First-principles data

Crystal & Space group & System & lab value & Method & Remark & Result \\
\hline
low quartz (SiO2) & - & carbon-potassium pair (C_Si–K_i), charge 0, C1 symmetry, local vibrational mode: the 2nd highest of 3, in a phonon gap & - & HSE06 at r2SCAN's lattice & its lab check passed, but had no case like this & harmonic vibrational frequency 1075 cm^-1 \\
O vacancy near the SiO2/Si3N4 interface & - & 0.2 Å from interface 2 in a-SiO2, coordinated by 2 Si & - & HSE & one site in one model; one charge is only metastable; the defect moves or rebonds away from this site; this method missed its lab check & Et − Ev (+1/0), a-Si3N4 -0.11 eV; conduction band minimum of amorphous Si3N4 minus the (+1/0) charge transition level 4.55 eV; Et − Ev (+1/0), a-SiO2 2.22 eV; conduction band minimum of amorphous SiO2 minus the (+1/0) charge transition level 5.25 eV \\
AlH adsorbed on the Co (0001) facet & - & - & - & optB88-vdW//rev-vdW-DF2 & the same calculation in rev-vdW-DF2 missed its lab check & reaction energy for formation from Al(s) and H2(g) -0.85 eV \\
Li interstitial in a-Si2N2O & - & q = 0, mean over supercells & - & r²SCAN & not checked against measurements; a learned potential made the glass; charge or spin leaves the guest in some cells; an electronic state is unsure; the guest binds to a flaw of the glass in some cells & diffusion barrier for 10 Å of travel starting at the global-minimum site 1.43 eV \\
low-density amorphous InGaZnO4 (4.75 g/cm³) & - & O atom (bonded to 2 In and 1 Ga; 3.63 Å from the defect) at an O vacancy (charge 0; the missing O was bonded to 3 In; nearest metals In at 1.9 Å, In at 2.0 Å, In at 3.0 Å, Zn at 3.3 Å and In at 3.6 Å) & - & r²SCAN & not checked against measurements; a learned potential made the glass; with the core hole its sign may differ & initial-state O 1s core-level shift (CLS) from the mean O binding energy in the defect-free film -0.17 eV; O 1s binding energy shift in the initial-state approximation, relative to the same atom without the defect -0.16 eV \\
Mo(110) with 0.9 Cl per nm² on its terrace & - & etch step *MoCl + *Cl → MoCl2(g) (the Mo is an adatom, and takes Cl from the terrace), 1.12 nm² cell & - & r2SCAN+rVV10 & not checked against measurements; the initial surface has a lower form & reaction energy to the adsorbed product in its most stable configuration found -0.09 eV \\
adsorption of H2S on fluorinated wurtzite ZnO(0001) carrying 5.6 bridging F per square nanometre & - & coverage 0.92 per nm², reacted: split into SH (on Zn) and H (on F), 1 S-H bond opened & - & RPBE-D3//r2SCAN+rVV10 & not checked against measurements; the slab has an unscreened polarization field; other products may be lower & energy change on reactive adsorption of the gas-phase molecule (negative if exothermic) -1.03 eV \\
surface reaction cyclo[CCCH2CHCHCHCHCH](ads) → cyclo[CCCH2CCHCHCHCH](ads) + H(ads) on IrAl(110) with mixed Al/Ir termination & - & - & - & r2SCAN+rVV10//rev-vdW-DF2 & not checked against measurements & reaction energy for separately adsorbed reactants and products 0.68 eV \\
SiF adlayer on the Si-terminated HfSi(210) surface (b < c < a) & - & surface cell area 1.07 nm² & - & RPBE//rev-vdW-DF2 & not checked against measurements; lies above a mixture of thinner and denser layers in rev-vdW-DF2 & average formation energy per adsorbate at a coverage of 1.9 nm⁻², relative to gas-phase HF, SiH4 and H2 -0.85 eV; average formation energy per adsorbate at a coverage of 5.6 nm⁻², relative to gas-phase HF, SiH4 and H2 -0.99 eV \\
the reaction cyclo[CH2CHCHCHCHCH]* → C6H6* + H* on Ru(10-11) & - & - & - & r2SCAN+rVV10//rev-vdW-DF2 & not checked against measurements & reaction energy for separately adsorbed reactants and products -0.92 eV \\
clean GaAs(110) surface & - & reaction Zn (adatom) + Ga (top layer) → Zn (top layer) + Ga (adatom) (an adatom's exchange into the top layer), 1.35 nm² surface cell & - & r2SCAN+rVV10 & not checked against measurements & net energy change on reaction, ΔE 0.15 eV \\
OH-terminated amorphous TiO2 (4.1 OH nm⁻²) & - & reaction O-H* + Mo(MeCp)(CO)2(NO) → O-Mo(CO)2(NO)* + MeCpH (Mo(MeCp)(CO)2(NO) = dicarbonyl(methylcyclopentadienyl)(nitrosyl)molybdenum), 1.46 nm² supercell & - & r2SCAN+rVV10 & this method missed its lab check on barriers; one patch of a glass that a learned potential made & activation barrier relative to the adsorbed state 1.09 eV; ETS relative to the separated reactants 0.08 eV \\
gaseous CoO & - & name: cobalt monoxide & - & PBE0-D3(BJ)//ωB97X-D3(BJ) & not checked against measurements & vertical IE 8.59 eV; AIE 8.59 eV; VEA 1.53 eV \\
diamond cubic Si & - & palladium on a lattice site (Pd_Si), ground-state configuration in each charge state & Si (Fd-3m): defect level above the valence band = 0.34 eV (for Pd, acceptor) & HSE & the spin is unsure & charge-state transition level (0/−1) referenced to the VBM 0.90 eV; pressure coefficient of the energy separation from the VBM up to the (0/-1) level 1 meV/GPa; pressure coefficient of EC − ε(0/-1) -18 meV/GPa \\
alpha-Ga2O3 & - & potassium in an interstitial position (K_i) & - & HSE06 + a hydrogenic model with r2SCAN's band mass & a lower state may be missing; the host's gap may be too narrow; this method missed its lab check & charge-state transition level (+1/0) referenced to the VBM 4.62 eV; charge-state transition level (+1/0) under the CBM 0.02 eV \\
tetragonal (P42/nmc) ZrO2 with Nd on 18.8% of the cation sites and compensating vacancies on 4.69% of the O sites & - & stress-free, one quasi-random Zr26Nd6O61 cell & - & r2SCAN+rVV10 & not checked against measurements; the tetragonal cell is distorted, and is tetragonal only on average; nearer to cubic than to tetragonal & mean electronic dielectric constant 4.92 \\
bare Pt(111) & - & one impact of a neutral 14.3 eV Xe atom, incident at 45° from the normal, on a line that passes 0.97 Å from Pt at the top and 1.34 Å from Pt at the top, slab at 0 K, depths below the host's highest atom, negative above it & - & r2SCAN molecular dynamics & one trajectory, not a mean & kinetic energy of the substrate at t = 316.6 fs 2.38 eV \\
an O vacancy holding one H in amorphous In-Ga-Zn oxide (In:Ga:Zn = 4:2:3) & - & mean over 3 sites with 3 In around the site, Fermi level at the conduction band minimum, against ½O2 and ½H2 & - & HSE & a learned potential made the glass; not checked against measurements; some of its traps are shallow in r2SCAN, and may ionise in a larger cell & formation energy of the defect in the -1 charge state 4.19 eV \\
[WO2(HPO4)(OH)2(H2O)]²⁻ anion in water & - & distorted octahedral, singlet, ligand bound by 1 phosphoryl O, protonated at phosphoryl O; ligand, in any protonation state: phosphate & - & ωB97M-V/SMD//B3LYP-D4 with no outer waters & - & HOMO level -9.752 eV; orbital energy of the possibly diffuse LUMO 0.874 eV; solvation energy from a continuum solvent model -818.7 kJ mol⁻¹; dipole moment (origin at the center of mass) 11.54 D \\
gaseous MgCl(OtBu)⁻ & - & doublet, anion of: (tert-butoxo)chloromagnesium & - & ωB97X-D3(BJ) & - & q_Hirshfeld(Mg) 0.07 e; q_Hirshfeld(Cl) -0.49 e; net Hirshfeld charge on the OtBu ligand -0.58 e; Hirshfeld spin population ρ_spin(Mg) 0.90; Hirshfeld spin population ρ_spin(Cl) 0.05; spin population on t-BuO (Hirshfeld) 0.04 \\
hydroxylated m-ZrO2(-111) surface (4.5 bridging OH/nm²) & - & reaction O-[C5H13O2Si]* + Hf(NMe2)4 → O-Hf(NMe2)3* + [C5H13O2Si]NMe2* (Hf(NMe2)4 = tetrakis(dimethylamido)hafnium) at a full inhibitor layer of trimethoxy(propyl)silane (bound by Si(nPr)(OMe)3 + H* → SiC5H13O2* + CH4O; 2.3 per nm²), less one molecule per cell,, 1.33 nm² slab cell, gas phase at 10 Pa & - & transition-state theory on ωB97M-V//r2SCAN+rVV10 & not checked against measurements; from a constrained structure, not a true saddle; the true top may be higher; with estimated vibrations & log10 of the surface reaction rate constant relative to the adsorbed state, k in s⁻¹, T = 250 °C -15.7 \\
bare germanium (001) wafer surface, 2×1 reconstructed & - & reaction Ge2H6(g) → Ge2H5* + H* (dissociative adsorption) at neighbouring atoms of two dimers in one row (bare Ge and bare Ge), 2.56 nm² surface cell & - & r2SCAN+rVV10 & this method missed its lab check on barriers & Ea from the adsorbed state 0.46 eV; ETS relative to separated reactants -0.16 eV; reverse reaction barrier 1.55 eV; max(Ej − Ei) over all states i and later states j of the reaction path 0.46 eV \\
β-Si3N4 & P63/m & interstitial Rh, net spin 1 μB at charge 0 and 0 μB at charge -1 & - & HISS & - & mass-weighted structural difference ΔQ = (Σ mi ΔR_i²)^½ between charge states 0 and -1 5.01 amu^½ Å; peak atomic displacement for the 0/-1 charge-state pair 0.46 Å \\
amorphous InGaZnO_x (In/Ga/Zn molar ratio 2/2/1) & - & O atom (bonded to 1 In and 2 Ga at 1.87 to 2.14 Å), pristine, quenched model 3 & - & r²SCAN & such values missed their lab check; a learned potential made the glass & ¹⁷O quadrupolar coupling constant C_Q 5.22 MHz; electric field gradient asymmetry parameter 0.40 \\
reaction Ti(CH3CH(CH3)O)3(NH2)* → Ti(CH3CH(CH3)O)3* + NH2* on N/Ti-terminated TiN(100) & - & - & - & RPBE//rev-vdW-DF2 & this method puts whole depositions too far uphill & reaction energy for separately adsorbed reactants and products 0.77 eV \\
the gas-phase ligand exchange CrO2Cl2 + Si2H6 → CrH(O)2Cl + SiH3SiH2Cl & - & - & - & PW6B95-D3(BJ)//ωB97X-D3(BJ) & not checked against measurements & activation enthalpy at 298 K relative to the separated reactants on the singlet surface 93.8 kJ mol⁻¹ \\
interstitial O in amorphous In-Ga-O with an In/Ga atomic ratio of 1/5 & - & at a site where it rests at charge 0 as a peroxide ion, with O bonded to Ga at 1.94 Å, Ga at 1.95 Å, and O bonded to Ga at 1.94 Å & - & r²SCAN & a learned potential made the glass; not checked against measurements, and a related check on crystals missed; a single hole may be bound too weakly; one site in one model; includes a lasting rearrangement of the glass & effective U of the defect -0.79 eV \\
bare TiSi2 (001) substrate (C54 phase) & - & surface Ti atom (bonded to 8 Si, and to Cl of the adsorbate; level with the adsorbate-free surface's top heavy atom) beside intact adsorbed HCl, surface coverage 0.64 nm⁻² & - & RPBE ΔSCF on r2SCAN+rVV10 geometries & its lab check passed, but had no case like this; the thin slab distorts; the surface is metastable, as it has a lower form; at best metastable, as a reacted form is lower & Ti 2p3/2 chemical shift referenced to the substrate's own Ti 2p3/2 line 0.49 eV \\
zinc-blende InAs & - & phosphorus in an interstitial position (P_i), growth conditions chosen to minimise the dopant's formation energy, P chemical potential 0 eV referenced to the element & - & r2SCAN+rVV10 with HSE06 band edges + a hydrogenic model with r2SCAN's band mass & a lower state may be missing; not checked against measurements & E_form at the VBM (q = 0) 2.58 eV \\
reaction in which HO2⁻ in water oxidizes the silicon–silicon bond of the Si model cluster SiH(SiH3)(OH)-SiH3 & - & microsolvated by 3 additional H2O, c(etchant) = 1 mol/L, oxidation in multiple steps & - & ωB97M-V/SMD//B3LYP-D4 & this method missed its lab check; the change with temperature is unreliable & ΔG‡(80 °C, largest rise from reactants or any earlier minimum) 30.1 kJ mol⁻¹; log10(k_Eyring/s⁻¹) per bond at 80 °C with 1 mol/L etchant 8.4 \\
monoclinic HfO2 & P21/c & interstitial Ir, in its lowest form at each charge & - & DD-r2SCAN & not checked against measurements & lowest diagonal component of the elastic dipole tensor in its principal axes, for charge state -1 and a Fermi level at the valence band edge (positive if it swells the crystal) 7.9 eV; second-largest principal value of the elastic dipole tensor Pij at q = -1 with the Fermi level at the valence band edge (positive sign for expansion) 16.9 eV; highest elastic dipole principal value for the defect with charge -1, Fermi level at the top of the valence band (expansion positive) 23.3 eV \\
Al–N(CH3)2 bond scission in Al(N(CH3)2)2I* yielding Al(N(CH3)2)I* and N(CH3)2* on the Al/Sc-terminated Al3Sc(111) slab & - & - & - & optB88-vdW//rev-vdW-DF2 & the same calculation in rev-vdW-DF2 missed its lab check & energy barrier for the surface reaction from the adsorbed initial state 0.70 eV; energy of the activated complex relative to the reactant in the gas phase -1.60 eV \\